rev-vdW-DF2 on r2SCAN+rVV10 geometries gives the reaction B-C + CH3OH → B-OCH3 + H-C of one molecule with one B-C bond in non-crystalline SiBCN with 8 atom % H (represented by Si28B24N54C8H10) (for one 1.53 Å bond between the attacked B (bound to 2 N, 1 C) and the leaving C (bound to 2 B, 2 Si, at 86°, 113° and 129° to the bond), selected for a low-energy transition state) (remark: not checked against measurements; the glass is a bond-switching model; this glass's gap and easiest reactions may be those of defects) an energy of the pre-reaction complex relative to the gas-phase molecule and the bare glass of -0.40 eV.
transition-state theory on r2SCAN+rVV10 predicts that a single Co adatom at a close-packed step of Au(100) (remark: this method missed its lab check on barriers) has a k_terrace per path for hopping (T = 25 °C) of 0.0017 s⁻¹, a k_terrace per path for hopping (T = 100 °C) of 2.1 s⁻¹, a k_terrace per path for hopping (T = 250 °C) of 7200 s⁻¹ and a k_terrace per path for hopping (T = 400 °C) of 660000 s⁻¹.
RPBE ΔSCF on r2SCAN+rVV10 geometries gives a C atom (in C5O5W; bonded to O and W; one of 3 alike) of the adsorbed product of the step W(CO)6 → W(CO)5* + CO* on clean Ir(111) surface (at a coverage of 0.98/nm²) (remark: its lab check passed, but had no case like this; the product may have lower forms) a C 1s BE (vs. E_F, one-point calibration to experiment) of 285.50 eV.
HSE06 ΔSCF on r2SCAN+rVV10 geometries gives a C atom (in a molecule with no bond to the surface; bonded to 2 O and C) of intact adsorbed tBuCOOH on hydroxylated α-Al2O3(0001) termination with 15.3 μ-OH/nm² (at a coverage of 0.73/nm²) (remark: not checked against measurements; less sure, as electrons probably drifted into a level that the hole pulls down) a core-level C 1s binding-energy shift (relative to C bonded to 2 O and C in gaseous tBuCOOH) of -1.46 eV.
r2SCAN+rVV10 predicts that the reaction N(g) → N(surface) on initially clean W(110) after adsorption of 14.2 N atoms per nm² (A = 0.85 nm² per surface cell) (remark: this method missed its lab check; a rebuilt layer, which a real surface needn't reach) has a mean energy of reaction for building up this coverage from zero of -6.30 eV.
r2SCAN+rVV10 predicts that a gain peak (mostly the rock of CH3 bonded to N) in the infrared difference spectrum (after less before, reacting groups only, field normal to the surface, 20 cm-1 line width) of the step B-O-H* + Hf(NMe2)4 → B-O-Hf(NMe2)3* + HNMe2 (earlier: BCl3 binds at O-H and loses Cl as HCl, then H2O replaces the grafted group's Cl with OH, releasing HCl (twice)) on α-cristobalite SiO2(101) with 4.9 single silanols per nm² (1.6 nm² cell) (remark: not checked against measurements; the product may have lower forms) has a per-cell gain in infrared absorption intensity, given as that of one equally tall line of 25 km/mol.
LAK on r2SCAN geometries gives an In atom (bonded to 7 O; to 6 O without the defect; 3.79 Å from the defect) at an O vacancy holding one H (charge -1; as H on metal; the missing O was bonded to 1 In and 2 Ga; nearest metals Ga at 1.6 Å, In at 1.7 Å, Ga at 2.1 Å, Ga at 3.2 Å and Ga at 3.8 Å) in amorphous InGaO_x (In/Ga = 1/2) (remark: such values missed their lab check, which had only other elements; a learned potential made the glass; metals trap two of the electrons, and in HSE06 such forms are almost never as stable as charge +1) an indium-115 quadrupolar coupling C_Q of 232 MHz.
r2SCAN+rVV10 predicts that a gain peak (mostly the antisymmetric C-H stretch of CH3 bonded to N; the lower in wavenumber of 2 such) in the infrared difference spectrum (after less before, reacting groups only, field normal to the surface, 20 cm-1 line width) of the step SiMe3(NMe2) → SiMe3* + NMe2* on clean GaN(10-10) slab (A_cell = 1.0 nm²) (remark: not checked against measurements; the product may have lower forms) has a per-cell gain in infrared absorption intensity, given as that of one equally tall line of 42 km/mol.
HSE06 on r2SCAN geometries gives one extra Ge atom in phosphosilicate glass whose P:Si atomic ratio is 1:8 (average of the lowest-energy sites of the cells) (remark: not checked against measurements; the glass is a bond-switching model) a (+2/0) transition level above the valence band of 3.26 eV.
r2SCAN gives Sc on Hf's site next to W on Hf's site in monoclinic HfO2 (P21/c) (in its lowest form at each charge) (remark: not checked against measurements) a lowest principal value of the elastic dipole tensor for q = +1, E_F = E_VBM (positive = expansive) of -10.2 eV, a middle principal elastic dipole moment at charge +1, Fermi level at VBM (sign convention: positive expands the crystal) of -6.9 eV and a largest elastic dipole eigenvalue at charge +1, Fermi energy at the valence-band maximum (positive if the lattice expands) of -4.6 eV.
r2SCAN predicts that an In atom (neighbours O at 2.13, 2.14, 2.17, 2.20, 2.24 and 2.62 Å; nearest metal Ga at 3.01 Å; 4.86 Å from the defect) at an O vacancy holding one H (charge 0; as H on metal; the missing O was bonded to 2 In and 2 Ga; nearest metals Ga at 1.9 Å, Ga at 2.1 Å, In at 2.2 Å, In at 2.6 Å and Ga at 3.4 Å) in amorphous In-Ga oxide (In:Ga = 2:1) (remark: a learned potential made the glass; the structure isn't a minimum in HSE06; it may ionize in a larger cell; this form is never the stable one in HSE06) has a local s spin magnetization inside the PAW sphere of 0.006 electrons, a p-electron spin moment of the atom within its PAW sphere of 0.002 electrons and a d-orbital spin population in the atom's PAW sphere of 0.000 electrons.
rev-vdW-DF2 predicts that the reaction RuCl2(CO)3* → RuCl2(CO)2* + CO* on Al-terminated RuAl(100) precovered with 14.9 Al per nm² (1.07 nm² cell) (remark: this method missed its lab check on clean surfaces' barriers; the layer is metastable; only an estimate, as no saddle converged; further bonds break past the saddle) has an E_TS − E(gas-phase reactant) of -3.55 eV and a transition-state energy relative to that on the clean surface, both referenced to the gas phase of 0.18 eV.